Simulation summary

Task: estimate the HSE06-D3(BJ)//r²SCAN+rVV10 result for the reaction Sc(DME)* + 3 F* → Sc vacancy + ScF3(DME)(g) (DME = 1,2-dimethoxyethane) at a top Sc atom (originally bonded to 5 F) on ScF3(100) slab at its fivefold-coordinated site (cell area 1.62 nm²) (remark: not checked against measurements; includes a rearrangement of the surface; the vacancy's form may be peculiar to r2SCAN+rVV10).
Answer: energy to desorb the etch product 5.88 eV

Q: What does HSE06-D3(BJ)//r²SCAN+rVV10 give for the reaction Al(OH)2* + F* → Al vacancy + AlF(OH)2(g) at a top Al atom (originally bonded to 6 F) on α-AlF3(01-12) at its sixfold site (1.92 nm² cell) (remark: not checked against measurements)?
A: The energy to desorb the etch product is 6.03 eV.

Task: estimate the rev-vdW-DF2//r²SCAN+rVV10 result for the reaction Hf(NH3)2* + 4 F* → Hf vacancy + HfF4(NH3)2(g) at a top Hf atom (originally bonded to 6 F) on amorphous HfOF2 (1.39 nm² cell) (remark: not checked against measurements; a state may be metastable; one site of one small amorphous model).
Answer: energy to desorb the etch product 2.98 eV

Task: estimate the HSE06-D3(BJ)//r²SCAN+rVV10 result for the reaction Sn(C2H5)* + 3 F* → Sn vacancy + SnF3(C2H5)(g) at a top Sn atom (originally bonded to 6 F) on SnF4 surface with (001) orientation (cell area 1.65 nm²) (remark: not checked against measurements).
Answer: energy to desorb the etch product 4.37 eV

Q: What does HSE06-D3(BJ)//r²SCAN+rVV10 give for the reaction PdBr* + Cl* → Pd vacancy + PdClBr(g) at a top Pd atom (originally bonded to 4 Cl) on (110) surface of α-PdCl2 (cell area 1.55 nm²) (remark: not checked against measurements; another spin state is close in energy)?
A: The energy to desorb the etch product is 5.66 eV.

Task: estimate the rev-vdW-DF2//r²SCAN+rVV10 result for the reaction Zr(THF)* + 4 F* → Zr vacancy + ZrF4(THF)(g) at a top Zr atom (originally bonded to 6 F; already out on the surface, 6.4 Å from its lattice site) on ZrO2(-111) (monoclinic, fluorinated surface, 18.0 F/nm²) (1.33 nm² cell of a rebuilt version of the surface) (remark: not checked against measurements; includes a rearrangement of the surface; the surface has many rebuilt forms, and lower ones may exist; the surface is metastable, as it has a lower form).
Answer: energy to desorb the etch product 2.48 eV

Q: What does rev-vdW-DF2//r²SCAN+rVV10 give for the reaction In(tfac)* + 2 F* → In vacancy + InF2(tfac)(g) (tfac = trifluoroacetylacetonate) at a top In atom (originally bonded to 6 F) on InF3 surface with (01-12) orientation (cell area 1.17 nm²) (remark: not checked against measurements)?
A: The energy to desorb the etch product is 3.90 eV.

Task: estimate the HSE06-D3(BJ)//r²SCAN+rVV10 result for the reaction Ba(OCH3)2* → Ba vacancy + Ba(OCH3)2(g) at a top Ba atom (originally bonded to 7 F) on BaF2 surface with (111) orientation (cell area 1.48 nm²) (remark: not checked against measurements).
Answer: energy to desorb the etch product 5.70 eV

Q: What does RPBE//r²SCAN+rVV10 give for the reaction Hf(NH2)4* → Hf vacancy + Hf(NH2)4(g) at a top Hf atom (originally bonded to 6 F) on HfF4 surface with (100) orientation (cell area 1.52 nm²) (remark: not checked against measurements)?
A: The energy to desorb the etch product is 1.51 eV.

Q: What does rev-vdW-DF2//r²SCAN+rVV10 give for the reaction NiBr* + Cl* → NiClBr(g) at the added Ni atom (originally bonded to 4 Cl) on NiCl2 (10-14) with one NiCl2 unit added (cell area 1.44 nm²) (remark: not checked against measurements; its electronic state is in doubt)?
A: The energy to desorb the etch product is 1.16 eV.

Q: What does RPBE//r²SCAN+rVV10 give for the reaction FeCl2(PMe3)* → FeCl2(PMe3)(g) at the added Fe atom (originally bonded to 4 Fe) on Fe(110) with an adatom (1.44 nm² cell) (remark: not checked against measurements; a ligand lies nearer to the terrace than to the adatom; a state may be metastable)?
A: The energy to desorb the etch product is 2.00 eV.

Task: estimate the r²SCAN+rVV10 result for the reaction Zr(CH3COO)3* + F* → ZrF(CH3COO)3(g) at the added Zr atom (originally bonded to 6 F) on β-ZrF4(100) with one added ZrF4 unit (1.54 nm² cell) (remark: not checked against measurements; crowded by its periodic images).
Answer: energy to desorb the etch product 3.67 eV